| Crystal | Space group | System | Method | Bulk modulus [GPa] |
|---|---|---|---|---|
| Co1 Ir4 Os1 Ta2 | P4/mmm | - | r2SCAN | 318 |
| BiFe3O3(TeO3)3 | R3c | - | r²SCAN+U | 35 |
| elpasolite-type Rb2NaAlF6 | - | - | r2SCAN | 50 |
| Au1 Cd2 In1 Te4 | I-42m | - | r²SCAN+rVV10 | 47 |
| NaF3 | R-3m | - | PBE | 25 |
| C15 YNi2 | - | - | r2SCAN | 129 |
| In1 Ir1 Pa1 | Pnma | spin polarization neglected | r2SCAN | 131 |
| B2 Be1 O4 | Cc | spin polarization neglected | r2SCAN | 245 |